Simulation summary

* calcite-type ZnCO<sub>3</sub>: DFT (PBE) mean electron effective mass 0.64 m_e
* Ba<sub>2</sub>HfPbO<sub>6</sub> (space group P4/mmm), +1.5% isotropic strain within the (001) plane: SCAN mean electron effective mass 0.20 m_e
* GeSi<sub>4</sub> (space group R3m), uniaxial [0001] strain of +1%: GFN1-xTB (tight binding) mean electron effective mass 0.35 m_e
* Mg<sub>2</sub>GeSiN<sub>4</sub> (space group Pc), uniaxial [100] strain of +1.2%: DFT (PBEsol) mean electron effective mass 0.30 m_e
* α-NaAlO<sub>2</sub> (space group R-3m): DFT (PBEsol) mean electron effective mass 0.39 m_e
* SiO<sub>2</sub> (space group I4/mmm), external pressure of 12 GPa: r2SCAN meta-GGA mean electron effective mass 0.64 m_e; vs experiment: SiO2 (amorphous): electron mass 0.5 m_e (film, tunnelling effective mass, thermally grown thin oxide, Fowler-Nordheim tunnelling)
* Cs<sub>2</sub>Au<sub>2</sub>I<sub>3</sub>Cl<sub>3</sub> (space group Fmm2): DFT-LDA mean electron effective mass 0.39 m_e
* GeBi<sub>2</sub>Te<sub>4</sub> (space group R-3m), external pressure of 1.5 GPa: DFT (PBE) mean electron effective mass 0.12 m_e